r2SCAN run on Ba3ScNb2O9 [P-3m1, trigonal], neutral V_{Nb} defect, 30-site supercell, all Δμ = 0 relative to the elemental phases finished: formation energy = 12.68 eV
PBEsol run on ZnReF6 [R-3, rhombohedral] finished: ΔE_f = -2.10 eV per atom